First-principles data

Within DFT-HSE06, O vacancy with added S near the amorphous SiO2/amorphous InGaZnO4 interface (model 2) (at a depth of 0.4 Å in amorphous SiO2 from interface 1) (remark: one site in one model; a metastable level; includes a wider rearrangement of the stack; this method missed its lab check) is found to have a +3/+2 trap level above the valence band edge of amorphous InGaZnO4 of 1.17 eV, a +2/+1 trap level above the valence band edge of amorphous InGaZnO4 of 1.47 eV and a +1/0 trap level above the valence band edge of amorphous InGaZnO4 of 0.76 eV.
Within HISS, an O vacancy with added N near the interface of amorphous Al2O3 on amorphous InGaZnO4 (0.2 Å into the amorphous InGaZnO4 from interface 1) (remark: one site in one model; a metastable level in HSE06; the glass itself may hold the carrier; includes a wider rearrangement of the stack; the same calculation in HSE06 missed its lab check) is found to have a +2/+1 trap level above the valence band edge of amorphous InGaZnO4 of 3.40 eV.
Within DFT-HSE06, O_i near the a-HfO2/a-InGaZnO4 interface (on the a-InGaZnO4 side, 1.4 Å from interface 1, bonds: 1 O at charge +2, 1 Ga and 3 Zn at charge -2) (remark: one site in one model; a metastable level; the glass itself may hold the carrier; the defect moves or rebonds away from this site; this method missed its lab check) is found to have a +1/0 trap level above the valence band edge of amorphous InGaZnO4 of 0.88 eV, a trap depth below the conduction band of amorphous InGaZnO4, +1/0 transition of 1.75 eV, a +1/0 trap level above the valence band edge of amorphous HfO2 of 0.62 eV and a trap depth below the conduction band of amorphous HfO2, +1/0 transition of 4.94 eV.